First-principles data

At the r2SCAN with semicore states level, an O atom (bonded to 1 In and 4 Zn at 1.94 to 2.36 Å) in amorphous In-Zn-O with In:Zn = 1:1 (no defects, quench #3) (remark: such values missed their lab check; a learned potential made the glass) shows a quadrupole coupling C_Q of ¹⁷O of 3.06 MHz.

According to r2SCAN, N in an interstitial position (N$_{i}$) in tetragonal rutile SnO$_2$ (remark: the spin is unsure; a lower state may be missing) has a unpaired electrons (charge +3) of 0.0, a unpaired electrons (charge +2) of 1, a unpaired electrons (charge +1) of 0.0, a unpaired electrons (charge 0) of 1, a local moment on the N atom (charge +2, in its PAW sphere) of 0.47 μB and a local moment on the N atom (charge 0, in its PAW sphere) of 0.49 μB.

At the r2SCAN on r2SCAN+rVV10 geometries level, an O atom (bonded to H and C) of intact adsorbed acetic acid on clean GaAs(110) (adsorbed at a surface density of 0.74 × 10¹⁴ per cm²) (remark: less sure, as electrons probably drifted into a level that the hole pulls down) shows a Bader charge of O (with the core hole, counting its charge) of -0.73 e and an adsorbate's gain of Bader electrons with the core hole (which overstates the charge transfer) of 0.34.

According to rev-vdW-DF2 with spin-orbit coupling, AbC AcB-stacked antiparallel bilayer HfS$_2$ (site order bottom to top, uppercase = anion, symmetric double-gate doping, T$_{el}$ = 300 K, fixed ions) (remark: not checked against measurements; rough if the carriers fill a light pocket) has a Fermi level minus the valence band maximum with 3×10¹³ holes per cm² of -135 meV, a Fermi level minus the valence band maximum with 1×10¹³ holes per cm² of -66 meV, a Fermi level minus the valence band maximum with 0.3×10¹³ holes per cm² of -11 meV, a Fermi level minus the conduction band minimum with 0.3×10¹³ electrons per cm² of -61 meV, a Fermi level minus the conduction band minimum with 1×10¹³ electrons per cm² of -28 meV and a Fermi level minus the conduction band minimum with 3×10¹³ electrons per cm² of 8 meV.

According to ωB97M-V//ωB97X-D3(BJ), cleavage of the S(O)H–O bond in gas-phase HSO$_2$ (remark: not checked against measurements) has a bond dissociation energy at 0 K of 3.73 eV.

At the LAK on r2SCAN geometries level, an In atom (bonded to 6 O at 2.08 to 2.37 Å) in amorphous InGaZnO4 of low density (5.53 g/cm³) (defect-free, quenched sample 7) (remark: such values missed their lab check, which had only other elements; a learned potential made the glass) shows a quadrupole coupling C_Q of ¹¹⁵In of -279 MHz.

According to CCSD(T)//ωB97X-D3(BJ), the gas-phase ion-pair formation e⁻ + GaMe2Et → GaMe2⁺ + C2H5⁻ + e⁻ (remark: not checked against measurements) has a thermochemical threshold energy at 0 K of 9.26 eV.

At the PBEsol on r2SCAN+rVV10 geometries level, an antipolar o-HfO$_2$ (010) film (Pbca, freestanding, 4 cation layers thick) (Miller indices referred to a 10.0 × 5.2 × 5.0 Å cell, clean surface) (remark: not checked against measurements) shows an energy of the crystal that it was cut from relative to the bulk monoclinic (P21/c) phase of 42.3 meV per cation.

At the r2SCAN+rVV10 level, the reaction AsH2* → AsH* + H* (decomposition of an adsorbed fragment; the group's H moves to a surface Ge atom that is three or more bonds from its site, and its As atom bonds to a surface Ge atom that is two bonds from its site) at the two atoms of one dimer (Ge-AsH2 and Ge-H) on otherwise clean Si(001)-2×1, with its top layer of Ge (2.36 nm² cell) (remark: other bonds change too; the saddle covers only part of the step) shows a H-Ge distance at the transition state (a bond that the reaction forms) of 1.79 Å, a As-Ge distance at the transition state (a bond that the reaction forms) of 3.57 Å, a As-H distance at the transition state (a bond that the reaction breaks) of 2.06 Å and a lower bound on the transition state's imaginary frequency of 924 cm-1.

According to ωB97M-V/SMD//B3LYP-D4 with no outer waters, the ligand substitution [Cu(NO$_3$)(H$_2$O)$_5$]⁺ + NO$_3$⁻ → [Cu(NO$_3$)$_2$(H$_2$O)$_4$] + H$_2$O in aqueous solution (ligand, in any protonation state: nitrate) (remark: this method missed its lab check; the method's mean absolute error on like measurements is 8.1 log units) has a log10 of the binding constant at 25 °C of 1.0 and a standard Gibbs energy of reaction at 25 °C of -5.6 kJ/mol.

At the ωB97M-V//PBE0-D3(BJ) level, the gas-phase reaction GaH3 + HF → GaH2F + H2 shows a reaction enthalpy at 298 K of -83.8 kJ/mol, a Gibbs energy of reaction at 298 K and 1 bar of -81 kJ/mol, a Gibbs energy of reaction at 500 K and 1 bar of -80 kJ/mol and a Gibbs energy of reaction at 700 K and 1 bar of -79 kJ/mol.

At the PBE0-D3(BJ) level, the gas-phase reaction Ni(PF3)2 → Ni(PF3) + PF3 shows a Ni-P distance to the leaving ligand in the reactant of 2.036 Å, a total Wiberg-Mayer bond order to the leaving ligand of 0.75, a relaxed force constant of the bond that breaks of 209 N/m, a Bader charge on the leaving ligand in the reactant of -0.03 e and an electronic dissociation energy to unrelaxed fragments of 180 kJ/mol.

According to DD-r2SCAN, P in an interstitial position (P$_{i}$) in beta-Si$_3$N$_4$ in No. 176 (lowest-energy state along the hop path) (remark: a rival form or path lies close; not checked against measurements) has a relaxation volume (charge +1, Fermi level at the valence band top) of 4.7 Å³ and a relaxation volume (charge +1, Fermi level at the conduction band bottom) of 6.9 Å³.

At the harmonic transition-state theory on r2SCAN+rVV10//rev-vdW-DF2 level, surface decomposition of AlHCl2* to AlCl2* + H* on the Al termination of θ-CuAl2(001) (remark: the same calculation in rev-vdW-DF2 missed its lab check on barriers) shows a log10 of the forward rate constant in s⁻¹ (200 °C) of 8.2, a log10 of the forward rate constant in s⁻¹ (300 °C) of 9.1, a log10 of the forward rate constant in s⁻¹ (400 °C) of 9.7, a log10 of the backward rate constant in s⁻¹ (300 °C, per site at unit coverages) of 11.3 and a log10 of the reaction probability per collision from the gas (300 °C) of 0.0.

At the HSE06 on r2SCAN geometries level, an In atom (bonded to 4 O and 1 H; to 5 O without the defect; 1.86 Å from the defect) at an O vacancy holding two H (charge +2; as one H on metal and a hydroxyl; the missing O was bonded to 2 In and 2 Zn; nearest metals In at 2.0 Å, Zn at 2.1 Å, In at 2.7 Å, Zn at 3.3 Å and Zn at 3.4 Å) in amorphous In-Zn oxide (In:Zn = 2:1) (remark: such values missed their lab check, which had only other elements; a learned potential made the glass) shows a quadrupole coupling C_Q of ¹¹⁵In of 267 MHz.

At the CCSD(T) with measured sublimation enthalpies and rev-vdW-DF2's formation energy of the solid level, the reaction 31 Ni(CH2CHCH2)Cp(g) + 12 SiCl4(g) + 55 H2(g) → Ni31Si12(s) + 31 CpH(g) + 31 CH3CHCH2(g) + 48 HCl(g) shows a reaction enthalpy at 298 K of -1.64 eV.

At the r2SCAN+rVV10//rev-vdW-DF2 level, the elementary step Al(CH$_3$)Cl* + * → Al(CH$_3$)* + Cl* on Rh(211) (remark: the same calculation in rev-vdW-DF2 missed its lab check; the slab's lower magnetic state isn't used) shows an activation barrier from the adsorbed reactant of 0.17 eV.

At the r2SCAN level, an In atom (with a share of the trapped electrons; neighbours O at 2.11, 2.12, 2.23 and 2.63 Å; nearest metal In at 2.86 Å; 2.5 Å from the defect) at an O vacancy holding one H (charge -1; as H on metal; the missing O was bonded to 2 In and 1 Zn; nearest metals In at 2.0 Å, Zn at 2.3 Å, In at 2.5 Å, Ga at 2.8 Å and Ga at 3.4 Å) in amorphous phase of In-Ga-Zn-O with 3:2:1 cation stoichiometry (remark: such values missed their lab check, which had only other elements; a learned potential made the glass; it may ionize in a larger cell; metals trap two of the electrons, and in HSE06 such forms are almost never as stable as charge +1) shows a quadrupole coupling C_Q of ¹¹⁵In of -328 MHz and a field-gradient asymmetry η of 0.59.

At the r2SCAN+rVV10 level, the reaction HfCp(NMe2)3 → C11H22HfN3* + H* (by C-H scission; HfCp(NMe2)3 = (cyclopentadienyl)tris(dimethylamido)hafnium) at a full inhibitor layer of C6H6 (bound by C6H6 → C6H5* + ½ H2; 2.7 per nm²) on pristine W(110) (1.48 nm² surface unit cell) (remark: not checked against measurements; a product has no bond to the surface, and might desorb) shows a reaction energy (from the separated reactants to the adsorbed products) of 0.20 eV.

According to RPBE//rev-vdW-DF2, Mo(NH)F$_4$* dissociation to MoNF$_4$* and H* on the Mo/N termination of β-Mo$_2$N(001) has an activation barrier from the adsorbed reactant of 1.33 eV.

At the r2SCAN-D4//ωB97X-D3(BJ) level, the gas-phase dissociative electron attachment e⁻ + SnCl2(SMe2) → SnCl(SMe2)⁻ (as loosely held pieces) + Cl (remark: not checked against measurements) shows a thermochemical threshold energy at 0 K of 3.12 eV.

According to r2SCAN+rVV10, tetragonal (P42/nmc) HfO2 with Mn on 3.12% of the cation sites and compensating vacancies on 1.56% of the O sites (stress-free, one quasi-random Hf31MnO63 cell) has a density of 10.367 g/cm³.

At the harmonic transition-state theory on rev-vdW-DF2 level, the reaction SiBrCH3* → SiCH3* + Br* on Si-terminated tetragonal MoSi2(112) (remark: this method missed its lab check on barriers) shows a log10 of the forward rate constant in s⁻¹ (200 °C) of 10.3, a log10 of the forward rate constant in s⁻¹ (300 °C) of 10.7 and a log10 of the forward rate constant in s⁻¹ (400 °C) of 10.9.

According to LAK on r2SCAN geometries, Si-doped SnO$_2$ (P42/mnm, 3.12% of Sn sites substituted, 8.6×10²⁰ cm⁻³) (neutral dopants arranged periodically, fixed undoped r2SCAN cell, without spin-orbit interaction) (remark: the same calculation in HSE06 missed its lab check) has a calculated change in the band gap on doping (between the host-like band edges) of -0.174 eV.

According to PBEsol, random vacancies on the Pt sublattice of PtSi in No. 62 (defect-to-lattice-site ratio 12.0:100, corresponding to 24% of the platinum positions) (remark: the perfect host distorts too; a cell changed shape, which a film might not allow) has a density of states at the Fermi level of 0.26 states/(eV atom).

At the HSE06 (relaxed in HSE06) level, an interstitial H$_2$ molecule in amorphous In-Ga-Zn oxide (In:Ga:Zn = 10:1:1) (E$_F$ at the CBM, relative to H$_2$ gas) (remark: a learned potential made the glass; not checked against measurements) shows a standard deviation over sites beside voids of the formation energy (charge 0, where H2 stays whole) of 0.17 eV.

At the optB88-vdW//rev-vdW-DF2 level, an adlayer of acac on Al-terminated RuAl(100) (1.07 nm² cell, acac: acetylacetonate) (remark: not checked against measurements) shows a mean formation energy per adsorbate (0.9 per nm², against CH4(g), H2O(g) and H2(g)) of 2.52 eV, a mean formation energy per adsorbate (2.8 per nm², against CH4(g), H2O(g) and H2(g)) of 2.36 eV and a mean formation energy per adsorbate (3.7 per nm², against CH4(g), H2O(g) and H2(g)) of 2.84 eV.

According to PBEsol, a 4-atom Co cluster on θ-TaN(0001) with a full layer of NH in the sites of the next N (most stable configuration found, no reaction with the surface) (remark: the same calculation in r2SCAN+rVV10 missed its lab check; an idealized termination) has a binding energy per atom against isolated adatoms (positive if bound) of 0.34 eV, an energy to detach one atom as an isolated adatom of -0.75 eV, an energy per atom relative to the bulk metal of 1.88 eV and a binding energy per atom against free atoms (positive if bound) of 3.95 eV.

According to rev-vdW-DF2//r2SCAN+rVV10, the reaction Cl* + H* → HCl(g) (recombinative desorption) at neighbouring atoms of two dimers in one row (Ge-Cl and Ge-H) on otherwise H-capped Ge(001)-(2×1) slab in which one P replaces the other atom of the first atom's dimer (P with no H attached, in-plane cell area 2.56 nm2) (remark: not checked against measurements) has a reaction energy (to the separated products) of 1.82 eV, a reaction energy (to the adsorbed products, before desorption) of 1.51 eV and a desorption energy of the gaseous product of 0.31 eV.

At the HSE06 (relaxed in HSE06) level, interstitial O in amorphous In-Ga-Zn-O with an In:Ga:Zn atomic ratio of 3:1:2 (peroxide site, distances for charge 0: r(In–O_a) = 2.15, 2.17 Å, r(Zn–O_b) = 2.00 Å, r(In–O_b) = 2.26 Å) (remark: a learned potential made the glass; not checked against measurements, and a related check on crystals missed; the RPA puts such levels lower in energy; one site in one model) shows a transition level below conduction band (0/-2) of 0.91 eV.

At the r2SCAN+rVV10 level, the reaction N(surface) + 1/2 O2(g) → O(surface) + 1/2 N2(g) on O-substituted TiN(100) (11.2 N per nm² replaced, starting from the bare surface) (surface unit cell of 0.71 nm²) (remark: not checked against measurements; the slab may be too thin) shows a mean reaction energy (from zero up to this coverage) of -1.67 eV.

At the LDA level, Sr$_2$TiO$_4$:La,Na (RP structure, 1 La_Sr and 1 Na_Sr per 4 f.u.) (lowest arrangement found, stress-free, space group Cm, the ideal Ruddlesden-Popper cell's axes a ≤ b) (remark: the same calculation in r2SCAN+rVV10 missed its lab check; the cell is polar, so this may be a frozen ferroelectric's response) shows a soft-mode frequency along a of 96 cm-1, a soft-mode frequency along b of 149 cm-1, a soft-mode frequency along c of 224 cm-1, a soft-mode share of the ionic permittivity along a of 0.20, a soft-mode share of the ionic permittivity along b of 0.17 and a soft-mode share of the ionic permittivity along c of 0.14.